a-SiO₂ with an OH site density of 4.1 sites/nm², reaction O-H* + AlCl3 → O-AlCl2* + HCl at a full inhibitor layer of (dimethylamino)trimethylsilane (bound by SiMe3(NMe2) + H* → SiC3H9* + C2H7N; 2.8 per nm²), less one molecule per cell,, cell footprint 1.45 nm²
functional: rev-vdW-DF2//r2SCAN+rVV10
remark: not checked against measurements; one patch of a glass that a learned potential made; the slab has a lower form
transition-state energy relative to the separated reactants: -0.63 eV
activation barrier from the adsorbed state: 0.66 eV
ΔE_TS, inhibited minus uninhibited surface, each at its best site: 0.35 eV
ΔE_r for forming the adsorbed products from the non-interacting reactants: -1.15 eV
overall energy change of reaction from isolated reactants to isolated products: -0.78 eV

clean Ru(0001) surface, reaction HfCl4 → HfCl3* + Cl* at a full inhibitor layer of butanoic acid (bound by nPrCOOH → C4H7O2* + ½ H2; 6.3 per nm²), less one molecule per cell,, cell footprint 1.57 nm²
functional: rev-vdW-DF2//r2SCAN+rVV10
remark: not checked against measurements; from a constrained structure, not a true saddle; the inhibitors move aside, over an unknown barrier; the top may be a constrained point on the way into the layer
transition-state energy relative to the separated reactants: 0.62 eV
ΔE_TS, inhibited minus uninhibited surface, each at its best site: 2.95 eV

a-Al₂O₃ with an OH site density of 7.2 sites/nm², reaction [CHO2]* + MoO2Cl2 → Cl* + [CHO2]MoO2Cl* at a full inhibitor layer of HCOOH (bound by HCOOH + OH* → CHO2* + H2O; 4.5 per nm²), cell footprint 1.11 nm²
functional: optB88-vdW//r2SCAN+rVV10
remark: not checked against measurements; an unconfirmed saddle; one patch of a glass that a learned potential made; the slab has a lower form
transition-state energy relative to the separated reactants: 0.32 eV
activation barrier from the adsorbed state: 1.39 eV

(0001) surface of β-Si₃N₄ with 6.0 OH and 6.0 NH groups per square nanometre, reaction N-H* + Hf(NMe2)4 → N-Hf(NMe2)3* + HNMe2 (Hf(NMe2)4 = tetrakis(dimethylamido)hafnium) at a full inhibitor layer of (dimethylamino)trimethylsilane (bound by SiMe3(NMe2) + H* → SiC3H9* + C2H7N; 2.0 per nm²), less one molecule per cell,, cell footprint 1.50 nm²
functional: optB88-vdW//r2SCAN+rVV10
remark: not checked against measurements; an unconfirmed saddle; other bonds change too; the slab has a lower form
transition-state energy relative to the separated reactants: -0.22 eV
activation barrier from the adsorbed state: 1.35 eV
ΔE_TS, inhibited minus uninhibited surface, each at its best site: 0.28 eV

clean W(110) surface, reaction HfCp(NMe2)3 → C11H22HfN3* + H* (by C-H scission; HfCp(NMe2)3 = (cyclopentadienyl)tris(dimethylamido)hafnium) at a full inhibitor layer of diethyl sulfide (bound by Et2S → C2H5S* + C2H5*; 2.7 per nm²), cell footprint 1.48 nm²
functional: r2SCAN+rVV10
remark: not checked against measurements; the inhibitors move aside, over an unknown barrier
transition-state energy relative to the separated reactants: 0.79 eV
activation barrier from the adsorbed state: 1.57 eV
ΔE_TS, inhibited minus uninhibited surface, each at its best site: 4.00 eV
ΔE_r for forming the adsorbed products from the non-interacting reactants: 0.45 eV